Computed values

Q: What does r²SCAN give for tetragonal NbPd6Ga (P4/mmm, #123)?
A: The mean atomic volume is 15.0 Å3/atom.